RhAl$_3$ in C2/c, no. 15 was studied in r2SCAN meta-GGA, where its ⟨d$_{NN}$⟩ (Rh site, 12-fold coordination) equals 2.719 Å.